IrCuAl2 (space group P63mc), Co substituting for Ir, 1 in 8 / PBEsol / lattice constant a 4.137 Å / lattice constant c 7.698 Å / mean distance from the doped site to its 11 nearest neighbours 2.552 Å / change in volume per atom -1.236 %